First-principles data

Task: estimate the ωB97M-V//ωB97X-D3(BJ) result for gaseous ReOF⁺ (quartet, cation of: fluorooxorhenium) (remark: the doublet is spin-contaminated, so the true gap may differ much).
Answer: E_elec(S = 1/2) − E_elec(S = 3/2) 0.39 eV

Task: estimate the r²SCAN-D4//ωB97X-D3(BJ) result for gaseous Fe(C4H6)(CO)⁻ (quartet, anion of: (butadiene)(carbonyl)iron) (remark: the doublet is spin-contaminated, so the true gap may differ much).
Answer: E_elec(S = 1/2) − E_elec(S = 3/2) 0.15 eV

Q: What does r²SCAN-D4//ωB97X-D3(BJ) give for gaseous IrOF3⁻ (quartet, anion of: trifluorooxoiridium) (remark: a ground state's spin is unsure)?
A: The E_elec(S = 1/2) − E_elec(S = 3/2) is 0.06 eV.

Task: estimate the B2GP-PLYP-D3(BJ)//ωB97X-D3(BJ) result for gaseous Ta(NEt2)⁺ (quartet, rearranged, cation of: (diethylamido)tantalum) (remark: the doublet is spin-contaminated, so the true gap may differ much; a ground state's spin is unsure).
Answer: E_elec(S = 1/2) − E_elec(S = 3/2) 0.15 eV

Q: What does r²SCAN-D4//ωB97X-D3(BJ) give for gaseous Ir(O)H⁺ (quartet, cation of: hydridooxoiridium) (remark: the doublet is spin-contaminated, so the true gap may differ much)?
A: The E_elec(S = 1/2) − E_elec(S = 3/2) is 0.27 eV.

Q: What does PBE0-D3(BJ)//ωB97X-D3(BJ) give for gaseous Mo(NtBu)⁻ (quartet, anion of: (tert-butylimido)molybdenum) (remark: the doublet is spin-contaminated, so the true gap may differ much)?
A: The E_elec(S = 1/2) − E_elec(S = 3/2) is 0.48 eV.

Q: What does PBE0-D3(BJ)//ωB97X-D3(BJ) give for gaseous FeCpCl(CO)⁺ (quartet, cation of: carbonylchloro(cyclopentadienyl)iron)?
A: The E_elec(S = 1/2) − E_elec(S = 3/2) is 0.42 eV and the sextet–quartet electronic energy gap, E(sextet) − E(quartet) is 0.54 eV.